Computed values

Compound, Space group, Case, Method, Remark, Result
α-cristobalite SiO2(101) surface with 4.9 single silanol groups per nm², -, "band of the skeletal bend at CH bonded to two C and Zr (mixed with the bend of CH bonded to two C and Zr; skeletal bend at Zr bonded to five C, two N and O; the higher in wavenumber of 2 such; 2 modes per cell) at the reacting site after the step O-SiMe3* + ZrCp(NMe2)3 → O-Zr(C5H5)(NMe2)2* + SiMe3(NMe2) (earlier: SiMe3(NMe2) binds at O-H and loses NMe2 as HNMe2), 1.6 nm² cell", r2SCAN+rVV10, such values missed their lab check in r2SCAN+rVV10; the product may have lower forms, harmonic vibrational frequency (intensity-weighted average) 859 cm⁻¹
amorphous InGaZnO4 surface model (OH coverage = 6.9 nm⁻²), -, "band of the O-H stretch of OH bonded to Ga and Si (one mode per cell) at the reacting site after the step O-SiH2(NHtBu)* + H2O → O-SiH2(OH)* + tBuNH2 (earlier: SiH2(NHtBu)2 binds at O-H and loses NHtBu as tBuNH2), 1.2 nm² cell", rev-vdW-DF2, "such values missed their lab check in r2SCAN+rVV10; one small patch, and a learned potential made the glass; the product may have lower forms", harmonic wavenumber 3561 cm⁻¹
Ge, -, "silicon–silicon complex (SiGe–SiGe), at the measured lattice, charge 0, D3d symmetry, local vibrational mode: the 3rd highest of 3, shared by the defect's Si and Si, 2-fold degenerate", r²SCAN, -, "harmonic wavenumber 366 cm⁻¹; ω_harm (64-site cell, 1 k-point) 360 cm⁻¹; harmonic vibrational wavenumber with ³⁰Si substituted for ²⁸Si at both Si atoms of the defect 357 cm⁻¹"
alpha-Al2O3, R-3c, "carbon–lanthanum complex (CAl–LaAl), charge -2, C1 symmetry, local vibrational mode: the highest of 2", PBEsol at r2SCAN's lattice, "its lab check passed, but had no case like this", harmonic wavenumber 1045 cm⁻¹
uncovered (111) face of iridium, -, "band of the O-H stretch of weakly hydrogen-bonded OH bonded to two Ir (one mode per cell) at the reacting site after the step H2O → OH* + H* (H2O dissociates at a bond to H), 1.0 nm² cell", r2SCAN+rVV10, such values missed their lab check in r2SCAN+rVV10; the product may have lower forms, harmonic wavenumber 3612 cm⁻¹; harmonic wavenumber ν̃ of the deuterated analogue (D instead of H) 2629 cm⁻¹
OH-terminated monoclinic ZrO2(001) (7.5 bridging OH nm⁻²), -, "band of the rock of CH3 bonded to Si (mixed with the antisymmetric Si-C stretch of CH3 bonded to Si; bend of OH bonded to two Zr; the 3rd highest in wavenumber of 3 such; 2 modes per cell) at the reacting site after the step O-H* + SiMe3(NMe2) → O-SiMe3* + HNMe2, 1.1 nm² cell", r2SCAN+rVV10, such values missed their lab check in r2SCAN+rVV10; the product may have lower forms, harmonic vibrational frequency (intensity-weighted average) 680 cm⁻¹; harmonic wavenumber ν̃ of the deuterated analogue (D instead of H) 531 cm⁻¹
uncovered (0001) face of ruthenium, -, "band of the skeletal bend at C bonded to O and W (mixed with the skeletal bend at W bonded to five C and four Ru; the higher in wavenumber of 2 such; 5 modes per cell) at the reacting site before the step W(CO)5* → W(CO)4* + CO* (earlier: W(CO)6 dissociates at its bond to CO), 1.0 nm² cell", GGA-PBEsol, such values missed their lab check in r2SCAN+rVV10, harmonic vibrational frequency (intensity-weighted average) 498 cm⁻¹
uncovered (110) face of tungsten, -, "band of the rock of CH2 bonded to C and S (mixed with the rock of CH3 bonded to C; one mode per cell) at the reacting site after the step EtSH → SEt* + H* (EtSH dissociates at a bond to H), 1.1 nm² cell", rev-vdW-DF2, such values missed their lab check in r2SCAN+rVV10; the product may have lower forms, harmonic wavenumber 742 cm⁻¹
rhombohedral LaAlO3, -, "substitutional nitrogen on the oxygen site (NO), charge +3, C1 symmetry, local vibrational mode: the 3rd highest of 3 found about its light atoms", RPBE at r2SCAN's lattice, "its lab check passed, but had no case like this; may lie within the host's longitudinal optical band", harmonic wavenumber 758 cm⁻¹
Si(110) with adsorbed H covering the rest of the surface, -, "band of the Si-H stretch of SiH bonded to three Si (one mode per cell) beside the reacting site before the step SbH3(g) → SbH2* + H* (at two bonded surface atoms (bare Si and bare Si)), 1.3 nm² cell", r2SCAN+rVV10, -, harmonic wavenumber 2157 cm⁻¹; anharmonic wavenumber estimated from a Morse potential 2077 cm⁻¹; harmonic wavenumber ν̃ of the deuterated analogue (D instead of H) 1551 cm⁻¹
zinc oxide (ZnO), -, "substitutional lithium on the zinc site (LiZn), charge -1, C3v symmetry, local vibrational mode: the highest of 2, 2-fold degenerate, in a phonon gap", PBEsol at r2SCAN's lattice, "its lab check passed, but had no case like this", harmonic wavenumber 342 cm⁻¹
CuAu-I ordered InGaAs2, P-4m2, "interstitial H next to interstitial H, In and Ga in alternate (001) planes (the real alloy is mostly random), charge 0, Cs symmetry, local vibrational mode: the highest of 4, mainly a stretch of H-H", HSE06 at r2SCAN's lattice, -, "ω_harm (64-site cell, 1 k-point) 4158 cm⁻¹"